First-principles data

## Ru (0001), bare, reaction NiCp2 → Ni(C5H5)* + C5H5* (NiCp2 = bis(cyclopentadienyl)nickel) at a full inhibitor layer of aniline (bound by aniline → C6H6N* + ½ H2; 1.9 per nm²), less one molecule per cell,, supercell area of 1.57 nm²
optB88-vdW//r²SCAN+rVV10 results
remark: not checked against measurements; a higher saddle may lie on the way; from a constrained structure, not a true saddle
saddle-point energy relative to the isolated reactants: -2.85 eV
activation energy from the adsorbed state: 0.11 eV
TS energy on the inhibited surface relative to that on the uninhibited surface, each at its best site: 0.44 eV

## amorphous SiO2 with 4.1 OH per nm², reaction Mo(CO)6 → Mo(CO)5* + CO at a full inhibitor layer of (dimethylamino)dimethyl(octyl)silane (bound by SiMe2(nOct)(NMe2) + H* → SiC10H23* + C2H7N; 2.8 per nm²), less one molecule per cell,, 1.45 nm² cell
optB88-vdW//r²SCAN+rVV10 results
remark: not checked against measurements; one patch of a glass that a learned potential made; the reference layer relaxed to a lower form; the slab has a lower form
saddle-point energy relative to the isolated reactants: 0.79 eV
activation energy from the adsorbed state: 1.54 eV
TS energy on the inhibited surface relative to that on the uninhibited surface, each at its best site: 0.65 eV
E(adsorbed products) − E(separated reactants): 0.17 eV
overall reaction energy, separated reactants to separated products: 0.41 eV